Calculated properties

| formula | symmetry | system | method | remark | result |
|---|---|---|---|---|---|
| fluorinated monoclinic HfO2(-111), with 18.3 F per nm² | - | one impact of a neutral 5 eV F atom, incident along the normal, aimed at a point 0.1 Å from the highest Hf atom, on a line that passes 0.54 Å from F 1.8 Å above the top and 0.10 Å from Hf at the top, slab at 0 K, at the moment of the greatest force on the projectile | r2SCAN molecular dynamics | one trajectory, not a mean | force felt by the impacting particle 12.1 eV/Å; d(projectile–nearest F) 1.45 Å; depth of the incident particle beneath the highest host atom (negative when above) -3.03 Å |
| cubic OsSi | Pm-3m | free-standing [111] NW (diameter 0.56 nm), 10-atom Os$_{5}$Si$_{5}$ repeat unit | RPBE on rescaled r2SCAN geometries | partly reconstructed from the ideal cut; its moments gain little, and may vanish with more k-points | g(E$_{F}$), electronic density of states per atom at the Fermi level 0.800 states/(eV atom) |
| water-phase oxidation of Si-H in the SiGe model cluster SiH(GeH$_{3}$)$_{2}$-H by H$_{2}$O$_{2}$ with HF | - | microsolvated by 3 additional waters, 1 M etchant with its components preassociated, oxidation via a stepwise route | ωB97M-V/SMD//B3LYP-D4 | this method missed its lab check | electronic complexation energy (reactant complex minus separated reactants) -20.7 kJ mol⁻¹; E$_{el}$(TS1) − E$_{el}$(separated reactants) for Si–O bond formation with H transfer 93.8 kJ mol⁻¹; electronic energy of the intermediate adduct with respect to the isolated reactants 67.6 kJ mol⁻¹; electronic energy of the second transition state relative to the separated reactants, H-O forms, Si-H breaks and O-O breaks 99.8 kJ mol⁻¹; ΔE$_{elec}$ of the product complex vs. separated reactants -443.3 kJ mol⁻¹ |
| Sb substituting for Ru in amorphous Ru$_{72}$B$_{28}$ | - | average over sites | PBEsol on r2SCAN geometries | not checked against measurements; a learned potential made the glass; only 1 site gave a value; sites were chosen for an easy hop of the host's atom | ΔE‡ for the hop into a neighboring Ru vacancy 0.61 eV |
| B-Nb$_{2}$O$_{5}$ | - | oxygen-site carbon, 8f site, 2-fold Nb coordination, ⟨d⟩ = 1.94 Å | DD-RSH-CAM | a charge may not be stable | transition level (+4/+1) below E$_{c}$ 0.92 eV |
| shorted metal-ferroelectric-metal structure of Pca2_1 Hf$_{0.5}$Zr$_{0.5}$O$_{2}$(001) with W(110) as top and bottom electrodes | - | 8 cation planes thick, ordered alloy, bcc W strained to fit the film, abrupt single-domain model, polarization counted from cubic fluorite, with Sr in place of all the outermost cations and 1 O removed for each outermost cation at its top interface, polarized toward the top interface | r2SCAN+rVV10 | not checked against measurements; the film became distorted at an interface | Φ$_{n}$(top interface) − Φ$_{n}$(stoichiometric top interface) 0.51 eV |
| Hf_In point defect close to the interface of amorphous HfO$_{2}$ on amorphous In$_{2}$O$_{3}$ | - | 3.0 Å deep in the a-In$_{2}$O$_{3}$ layer measured from interface 1, bonded to 6 O | HISS | one site in one model; a metastable level in HSE06; the glass itself may hold the carrier; includes a wider rearrangement of the stack; involves a charge at which the stack's own anions bond to each other; not converged with the cell's size | E(+3/+2) − E$_{V}$, with E$_{V}$ of amorphous In$_{2}$O$_{3}$ 1.99 eV |
| third transition state in the aqueous cleavage of the Ge-Si bond of GeH(OH)2-SiH3 (a cluster model of SiGe) by F⁻ with NH4⁺ | - | 3 further explicit waters, etchant at 1 mol/L, its parts already together, associative path; at this point: H transfer | ωB97M-V/SMD//B3LYP-D4 | - | central Ge atomic charge (IAO) 1.51 e; IAO charge on the leaving Si -0.06 e |
| β-Si$_{3}$N$_{4}$(0001) with surface densities of 6.0 nm⁻² for NH$_{2}$ and 6.0 nm⁻² for NH | - | band of the rock of NH2 bonded to Si (the higher in wavenumber of 2 such; 2 modes per cell) at the reacting site after the step N-H* + MoCl5 → N-MoCl4* + HCl, supercell cross-section 1.5 nm² | r2SCAN+rVV10 | other bonds also changed, which the equation doesn't show; the product may have lower forms | proportion of the band due to the named motion 79 % |
| N adsorbed on clean Si(100)-p(2×2) with tilted dimers, 6.8 atoms/nm² | - | 1.18 nm^2 surface supercell | HSE06//r2SCAN+rVV10 | a rebuilt layer, which a real surface needn't reach; r2SCAN+rVV10 missed its lab check on level shifts | shift of the vacuum level from the unmodified surface, relative to the potential deep in the slab 0.24 eV |
| Ni2Al3 | P-3m1 | Mo migration by the vacancy mechanism, on Al's site, paired with a vacancy of Al, rich limits set by the pure elements or spontaneous vacancies, ignoring other compounds | r2SCAN meta-GGA | this method missed its lab check; diffusion in real samples may be far faster | Ni-rich activation energy for diffusion via equilibrium vacancies 2.89 eV; Al-rich activation energy for diffusion via equilibrium vacancies 3.95 eV |
| initially bare Cu(110), then modified (added Cl: 16.7 per nm²) | - | recoil ejection of Cl from the surface, kick along the outward normal to the Cl atom, which has 2 Cl-Cu bonds to the surface and lies 2.61 Å below the highest atom, 0.72 nm² cell at 0 K, one trajectory after a recoil of 5.866 eV | r2SCAN molecular dynamics | - | change in potential energy ΔU at t = 77.76 fs 3.36 eV; change in potential energy ΔU at t = 91.66 fs 3.66 eV; change in potential energy ΔU at t = 110.13 fs 3.86 eV; change in potential energy ΔU at t = 130.1 fs 3.96 eV; change in potential energy ΔU at t = 147.74 fs 3.95 eV |
| amorphous oxide with a metal composition of In:Ga:Zn = 2:1:2 | - | O atom (bonded to 3 In; 2.81 Å from the defect) at an O vacancy (charge 0; the missing O was bonded to 1 In, 1 Ga and 1 Zn; nearest metals Ga at 1.6 Å, In at 1.6 Å, Zn at 2.0 Å, In at 3.3 Å and Zn at 3.4 Å) | LAK on r2SCAN geometries | such values missed their lab check; a learned potential made the glass | C_Q(¹⁷O) 4.76 MHz |
| adsorbed Al(CH$_{3}$)$_{3}$ splitting into adsorbed Al(CH$_{3}$)$_{2}$ and CH$_{3}$ on θ-CuAl$_{2}$(101) (Al/Cu-terminated) | - | - | rev-vdW-DF2 | this method puts whole depositions too far uphill | reaction energy relative to isolated adsorbed species, without coadsorbate interactions -0.31 eV |
| AlN | - | defect pair of a nitrogen vacancy and an aluminum vacancy, total spin moment of 1 μB in the -1 charge state and 0 μB in the -2 charge state | HISS | - | configuration coordinate displacement ΔQ for the -1/-2 transition 2.28 amu^½ Å; largest shift in atomic position between the relaxed -1 and -2 charge states 0.31 Å |
| HO$_{2}$⁻-mediated cleavage of the Si-N bond of the silicon nitride cluster model Si(NHSiH$_{3}$)(NH$_{2}$)$_{2}$-NHSiH$_{3}$ in water, the O-O bond of HO$_{2}$⁻ staying intact | - | associative pathway, 3 additional explicit waters, etchant concentration 1 mol/L | ωB97M-V/SMD//B3LYP-D4 | this method missed its lab check; ωB97M-V's Si-N barriers are far below those from measured etch rates | ΔG‡ at 25 °C (maximum rise in G from the reactants or any prior minimum) 57.1 kJ mol⁻¹; log10(k$_{Eyring}$/s⁻¹) per bond at 25 °C with 1 mol/L etchant 2.8; dilute-limit log k at 25 °C (k = second-order Eyring rate constant per bond in M⁻¹ s⁻¹) 2.8 |
| amorphous ZnSnO3 | - | reaction Sn-O + NH3 → Sn-NH2 + H-O of one molecule with one Sn-O bond, lowest found in a search over such bonds | rev-vdW-DF2 on r2SCAN+rVV10 geometries | the same calculation in r2SCAN+rVV10 missed its lab check on reaction energies; a learned potential made the glass; the search is unsure in glasses with a metal; may be too high, as the bonds picked for it gave no value; the attacked bond doesn't fully break; includes a lasting rearrangement of the glass | reaction energy ΔE referenced to the isolated molecule and the bare glass, negative if favorable 0.60 eV |
| uncovered monoclinic ZrO$_{2}$ (001) | - | etch step CH3Cl(g) → CH3 (on 1 O) + Cl (on 2 Zr) (CH3Cl breaking its C-Cl bond), 1.07 nm^2 surface supercell | transition-state theory on HSE06-D3(BJ)//r2SCAN+rVV10 | not checked against measurements; the surface is metastable, as it has a lower form | log10 of the reaction rate per free site (s⁻¹) from the gas at 1 Torr and 250 °C -8.8; log10 of the reaction rate per free site (s⁻¹) from the gas at 1 Torr and 600 °C -4.3; log10 of the kinetic constant in s⁻¹ for the adsorbed molecule passing over the barrier at 25 °C -19.7; log10 of the kinetic constant in s⁻¹ for the adsorbed molecule passing over the barrier at 250 °C -5.8; log10 of the kinetic constant in s⁻¹ for the adsorbed molecule passing over the barrier at 600 °C 1.7 |
| amorphous In-Zn-O with In:Zn = 1:2 | - | In atom (bonded to 6 O; 3.88 Å from the defect) at an O vacancy holding one H (charge -1; as H on metal; the missing O was bonded to 3 In and 2 Zn; nearest metals In at 1.8 Å, Zn at 2.1 Å, In at 2.3 Å, In at 2.8 Å and Zn at 2.9 Å) | r2SCAN meta-GGA | not checked against measurements; a learned potential made the glass; it may ionize in a larger cell; metals trap two of the electrons, and in HSE06 such forms are almost never as stable as charge +1; without the cell's charged background, about 0.2 eV higher per unit of positive charge; with the core hole its sign may differ | initial-state contribution to the In 1s binding energy shift from the average over In atoms in the defect-free film 0.01 eV; In 1s binding energy shift in the initial-state approximation, relative to the same atom without the defect 0.07 eV |
| ZnF$_{2}$ (101) surface | - | reaction Zn(hfac)* + F* → Zn vacancy + ZnF(hfac)(g) at a top Zn atom (originally bonded to 5 F), 1.32 nm^2 surface supercell | r2SCAN+rVV10 | not checked against measurements | desorption energy of the etching product 3.91 eV |
| bixbyite-structure In$_{2}$O$_{3}$(111) surface hydroxylated with 3.4 bridge-bonded OH per nm² | - | reaction O-SnMe(NMe2)2* + H2O → O-SnMe(NMe2)(OH)* + HNMe2 (co-reactant's ligand exchange; following O-H* + SnMe(NMe2)3 → O-SnMe(NMe2)2* + HNMe2; the grafted Sn is bonded to one O of the surface), periodic surface cell, 1.78 nm² | transition-state theory on HSE06-D3(BJ)//r2SCAN+rVV10 | r2SCAN+rVV10 missed its lab check on barriers; the barrier may be largely the molecule's release from another site | log10 of the reaction rate per free site in s⁻¹ from the gas at 1 Torr and 200 °C 2.0; log10 of the reaction rate per free site in s⁻¹ from the gas at 1 Torr and 300 °C 1.9; log10 of the reaction rate per free site in s⁻¹ from the gas at 1 Torr and 400 °C 1.8; log10[k(100 °C)/s⁻¹], starting from the adsorbed state 2.0; log10[k(200 °C)/s⁻¹], starting from the adsorbed state 4.3; log10[k(300 °C)/s⁻¹], starting from the adsorbed state 5.8 |
| gaseous TeO(OH) | - | name: hydroxooxotellurium | binary-encounter-Bethe (BEB) theory on G0W0 levels//ωB97X-D3(BJ) | this method missed its lab check | σ$_{max}$ (total electron-impact ionization) 8.25 Å² |
| amorphous Ga-Zn oxide (Ga:Zn = 1:1) | - | Zn atom (bonded to 3 O; 2.37 Å from the defect) at interstitial H (charge -1; as a hydroxyl; nearest metals Zn at 2.4 Å, Zn at 2.5 Å, Ga at 2.6 Å, Zn at 2.7 Å and Ga at 2.9 Å) | HSE06 on r2SCAN geometries | such values missed their lab check; a learned potential made the glass; metals trap two of the electrons | ⁶⁷Zn quadrupolar coupling constant C_Q 48.6 MHz |
| 2H-MoS$_{2}$ | - | defect pair of sulfur-site oxygen and sulfur-site oxygen, 2H polytype, at the measured lattice, charge 0, D3h symmetry, local vibrational mode: the highest of 4, shared by the defect's O and O | r2SCAN meta-GGA | - | fraction of the mode's kinetic energy on one of the two O atoms of the defect 0.49; mode kinetic energy fraction on the second of the defect's two O atoms 0.49; vibration angle from the c-axis for one of the two defect O atoms 0 deg |
| amorphous oxide with a metal composition of In:Ga:Zn = 3:1:1 | - | O atom (bonded to 1 In and 2 Ga; 2.57 Å from the defect) at interstitial H (charge -1; as a hydroxyl; nearest metals Ga at 2.5 Å, In at 2.6 Å, In at 2.7 Å, Zn at 2.8 Å and In at 2.8 Å) | LAK on r2SCAN geometries | such values missed their lab check; a learned potential made the glass; it may ionize in a larger cell; metals trap two of the electrons, and in HSE06 such forms are almost never as stable as charge +1 | C_Q(¹⁷O) 4.32 MHz |
| Cl-modified GaAs(110) (8.9 Cl nm⁻² added to the bare surface) | - | recoil ejection of GaCl3 from the surface, entire GaCl$_{3}$ fragment knocked perpendicularly away from the surface, initially held by 1 Ga–Cl bond with its Ga atom 1.78 Å lower than the highest atom, lateral cell area 1.35 nm², 0 K | r2SCAN+rVV10 on r2SCAN geometries | not checked against measurements | unrelaxed removal energy of neutral GaCl$_{3}$ (all atoms fixed) 1.27 eV |
| fluorinated wurtzite ZnO(0001), with 5.6 bridging F per nm² | - | recoil ejection of ZnF from the surface, outward-normal kick to the whole ZnF group incl. shared ligands, 3 Zn-O, 1 Zn-F and 2 F-Zn bonds to the surface, Zn 1.10 Å below the highest atom, 1.08 nm² cell, 0 K | r2SCAN+rVV10 on r2SCAN geometries | not checked against measurements | unrelaxed removal energy of neutral ZnF (all atoms fixed) 8.79 eV |
| clean W(110) | - | band of the bend of CH bonded to two C and two W (mixed with the bend of CH bonded to two C and W; C-C stretch of CH bonded to two C and W; the 2nd highest in wavenumber of 5 such; one mode per cell) at the reacting site after the step RuCp2 → Ru(C5H5)* + C5H5*, supercell cross-section 1.1 nm² | rev-vdW-DF2 | such values missed their lab check in r2SCAN+rVV10; the product may have lower forms | harmonic vibrational frequency 1010 cm⁻¹ |
| N dangling bond (backed by two Si) with added F near the interface of Si$_{3}$N$_{4}$ on the polar faces of Al$_{0.25}$Ga$_{0.75}$N | - | Al$_{0.25}$Ga$_{0.75}$N(000-1)/a-Si$_{3}$N$_{4}$, N face, interface 2, distance 1.8 Å into a-Si$_{3}$N$_{4}$ | r2SCAN meta-GGA | one site in one model; a lower structure may be missing; the passivant doesn't stay bonded at the defect; the defect moves or rebonds away from this site; a nearby site is lower; a lower state of another sort isn't counted; the same calculation in HSE06 missed its lab check | E$_{t}$ − E$_{v}$ (0/-2), Al$_{0.25}$Ga$_{0.75}$N 1.07 eV |
| beta-Ga2O3 | C2/m | Li on Ga's site next to interstitial H, charge 0, spin 1/2, on the Ga site with 4 O at a mean 1.84 Å, about C1 symmetry, nucleus: H with 1 O at 0.97 Å, part of the defect, 3.36 Å from the atom with the most spin | HSE06 hybrid DFT | - | A$_{iso}$(¹H) -0.29 MHz; ¹H anisotropic hyperfine constant b (A∥ = a + 2b) 1.70 MHz; integrated spin magnetization in the atom's Voronoi volume 0.000 electrons |
| α-quartz SiO$_{2}$ | - | defect pair of the fluorine interstitial and silicon-site hafnium, overall spin moment 0 μB when the defect charge is +1, 1 μB when it is 0, metastable arrangement when it is +1 | HISS + one-dimensional multiphonon theory with HSE06 coupling | the same atoms are lower as another defect; a lower electronic state was found; one vibration describes it poorly; from an extrapolated curve; other routes probably dominate; such values missed their lab check badly, and real capture can be far faster | direct multiphonon-emission cross section for conduction-band electron capture at room temperature, q = +1 3.4e-19 cm² |
| antiferrodistortive TiSrO$_{3}$ | - | titanium-site gold, charge 0, spin 1/2, about C1 symmetry, nucleus: O with 1 Au at 1.98 Å, 1 Ti at 2.00 Å and 3 Sr at 2.59 to 2.84 Å, 1.98 Å from the atom with the most spin, mean of 2 alike | HSE06 hybrid DFT | this charge is never the stable one; some of the distortion may be the host's own | PAW-sphere p spin population of the atom 0.021 electrons |